Simulation summary

| crystal | system | method | remark | electronic free energy relative to AbA BaB stacking with 3×10¹³ electrons per cm² [meV per unit cell] |
|---|---|---|---|---|
| H-type WSe<sub>2</sub>/MoSe<sub>2</sub> heterobilayer with AbA/CbC stacking (bottom/top) | planes listed from the bottom, A/B/C for anions, layers strained to share one in-plane unit cell, doped via symmetric top and back gates, Fermi-Dirac smearing of 300 K, atomic coordinates frozen | LDA | not checked against measurements | 37.25 |